Calculated properties

monoclinic PbC2O4 (C2/c, monoclinic)
functional: HSE06+BSE
binding energy of the lowest direct exciton: 1.761 eV
refractive index at 589 nm with excitons: 2.020

CaMg5N4 (C2)
functional: PBEsol
mean electron effective mass: 0.17 m_e

polar orthorhombic ZrO2, -1% (010) biaxial strain
functional: r2SCAN
static dielectric constant: 24.8
experiment: ZrO2 (phase not stated): static permittivity = 25 (gate dielectric)

RhAg4 (I4/m), +2.4% uniaxial strain along [001]
functional: PET-OMat-S (machine-learned potential)
lowest optical phonon at the zone centre (negative if imaginary): 101.3 cm⁻¹